{"formula": "single Co adatom on monolayer h-BN under 1.5% of biaxial tension", "xc": "transition-state theory on HSE06//r²SCAN+rVV10 with r²SCAN+rVV10's prefactor", "remark": "the same calculation in r2SCAN+rVV10 missed its lab check on barriers; only a scale, as the barrier is under 3 kT", "surface-diffusion hop rate per path, lowest-barrier direction, 25 °C [s⁻¹]": 1.2e+12, "surface-diffusion hop rate per path, lowest-barrier direction, 100 °C [s⁻¹]": 1.5e+12, "surface-diffusion hop rate per path, lowest-barrier direction, 250 °C [s⁻¹]": 1.9e+12, "surface-diffusion hop rate per path, lowest-barrier direction, 400 °C [s⁻¹]": 2.2e+12}
{"formula": "4H-SiC", "case": "scandium–magnesium complex (Sc(Si)–Mg(Si)), 4H polytype, charge 0, spin 3/2, on the hexagonal site of Si and the quasi-cubic site of Si, about Cs symmetry, nucleus: C with 3 Si at 1.85 to 1.86 Å and 1 Mg at 2.11 Å, 3.29 Å from the atom with the most spin, mean of 2 alike", "xc": "DD-PBE0 on HSE06 geometries", "remark": "the ground state is unsure", "carbon-13 contact hyperfine coupling [MHz]": 10.0, "b(¹³C) (where A∥ = a + 2b) [MHz]": 12.3, "net unpaired spin inside the atomic Voronoi polyhedron [electrons]": 0.393}
{"formula": "dissociation of adsorbed SiIOH into adsorbed SiOH and I on Mo/Si-terminated tetragonal MoSi2(110)", "xc": "optB88-vdW//rev-vdW-DF2", "remark": "the same calculation in rev-vdW-DF2 missed its lab check; the saddle has no imaginary mode on a rigid slab", "forward activation barrier from the adsorbed reactant [eV]": 0.00}
{"formula": "AlCl3(ads) → AlCl2(ads) + Cl(ads) on the Co(0001) surface", "xc": "harmonic transition-state theory on rev-vdW-DF2", "remark": "this method missed its lab check on barriers; it probably has a faster way to split; an earlier saddle may be higher; a reactant or product has no intact minimum", "300 °C reverse rate constant per site at unit coverages, log10(k/s⁻¹)": 10.9}